| compound | space group | system | method | remark | result | experimental value |
|---|---|---|---|---|---|---|
| Al₇P₂As₃N₂ | R3m | - | SevenNet-l3i5 (machine-learned potential) | - | formation enthalpy -0.50 eV/atom | - |
| SiSSe | Ima2 | at 2 GPa | SG4 | - | calculated smallest direct gap 2.442 eV | - |
| CsSnGaF₆ | P1 | uniaxial [001] strain of -3.6% | LDA | - | calculated band-gap energy 4.36 eV | - |
| YSi₂TaS₈ | I4̄m2 | - | r2SCAN | - | ρ 3.765 g/cc; mean nearest-neighbour distance 2.212 Å; a 8.360 Å; c 7.350 Å; average distance from the S site to its first coordination shell 2.120 Å | - |
| ordered MgS₀.₂Te₀.₈ | R3m | - | PBEsol | - | formation enthalpy -0.91 eV/atom | - |
| Ti₂Ag₂C | R3̄m | - | r2SCAN | - | atomic volume 14.8 Å³ per atom | - |
| InAl₇N₅P₃ | Pm | - | r2SCAN+D3(BJ) | - | formation enthalpy -0.84 eV/atom | - |
| TaV₂C | Cmcm | - | PBEsol | - | bulk modulus K 275 GPa | - |
| MgZn₂S₃ | Pmn2₁ | - | HSE06 | - | calculated smallest direct gap 3.622 eV | - |
| rhombohedral perovskite lanthanum aluminum oxide | - | uniaxial [11̄00] strain of -1.2% | HSE06 | - | calculated smallest direct gap 5.199 eV | unstrained LaAlO3 (perovskite, R-3c): band gap = 5.6 eV |
| CdI2-type hafnium(IV) selenide | - | uniaxial [11̄00] strain of -0.8% | r2SCAN+D3(BJ) | - | lowest zone-centre optic mode frequency (negative when imaginary) 104.3 cm^-1 | - |
| Ra2SrWO6 | C2/m | - | DD-RSH-CAM+SOC | - | calculated smallest direct gap 5.605 eV | - |
| Ti₂Pb | Cmcm | - | r2SCAN | - | electronic density of states near the Fermi level (within about 0.2 eV) 1.159 states/eV per atom | - |
| InGa2AlSb4 | P-42m | +2% biaxial strain in the (001) plane, other dimensions held | HSE06 | - | mean nearest-neighbour distance 2.728 Å; shortest center-to-vertex distance in the Ga coordination polyhedron 2.714 Å; maximum distance from Ga to its first-shell neighbors 2.714 Å | - |
| YPt₃P | I4mm | - | BEEF-vdW | - | formation enthalpy -0.96 eV/atom | - |
| Pt4Ag | I4/m | - | HSE06 | without LO-TO splitting | highest optical phonon frequency at Γ 190 cm^-1 | - |